First-principles data

Task: estimate the r²SCAN+rVV10 result for one Ar atom in reduced-density amorphous SiO2 (bottleneck geometry for a single cell: centre to nearest atom of the empty glass 2.78 Å, ring composition 9 Si and 9 O, shortest guest–glass separation Ar···O 2.93 Å) (remark: not checked against measurements; the glass is a bond-switching model).
Answer: activation energy of permeability (peak of the lowest-barrier path across the glass, gas-phase reference) -0.02 eV, diffusion energy barrier ΔE_diff (top of the easiest pathway through the glass, with the lowest-energy site as zero) 0.21 eV and zero-point energy correction to the permeation barrier 0.01 eV